crystal & space group & case & theory & result \\
\hline
AgCuAl & R3m & - & PBEsol & volume 14.5 Å³ per atom \\
Nb2TaGeO8 & Pmm2 & at 2 GPa & PBEsol & lattice constant a 3.475 Å; lattice constant b 3.496 Å; lattice constant c 10.22 Å; density 7.585 g/cm³; mean distance to the nearest neighbour 2.048 Å; shortest distance from Nb to its first shell of neighbours 1.964 Å \\